First-principles data

Ga₆P₃SbAs₂ (C2, monoclinic) by revPBE => electron effective mass 0.05 m_e
potassium aurate (KAuO₂) (P2₁/c, monoclinic) by GGA-PBE => electron effective mass 0.96 m_e
Ga₂Al₃P₂As₃ (Imm2, orthorhombic) by GGA-PBEsol => electron effective mass 0.20 m_e
rhombohedral Bi2Se3 (R-3m), sheet, 2 layers by PBE+D3(BJ) => electron effective mass 0.10 m_e